C5 Hf4 Mo1 N1 Nb1 (P1) was studied in r²SCAN+SOC (remark: doubtful: it includes the strain energy of another functional's geometry), where its enthalpy of mixing ΔH_mix from the Amm2 end members Hf₄NbMoN₆ and Hf₄NbMoC₆ equals -3.537 meV per atom.